First-principles data

- Fe5CoNi4, (110) slab, ~8 Å thick ({310} of the parent tetragonal lattice): rev-vdW-DF2 electronic DOS in a window of about ±0.2 eV centered on the Fermi energy 0.986 states/eV per atom, DOS spin polarization near E_F -57.64 %, maximum spin magnetic moment on a single atom 2.922 μB
- IrPd2Sn4 (R-3m), (10-11) face, 10.8 Å thin film: vdW-DF2 electronic DOS in a window of about ±0.2 eV centered on the Fermi energy 0.519 states/eV per atom
- In8Al, (100) slab, approx. thickness 10 Å, Cd instead of the outermost In: optB88-vdW electronic DOS in a window of about ±0.2 eV centered on the Fermi energy 0.372 states/eV per atom
- TiMoReS6 (Cm), two-dimensional crystal, 2 ML: r2SCAN+rVV10 electronic DOS in a window of about ±0.2 eV centered on the Fermi energy 0.181 states/eV per atom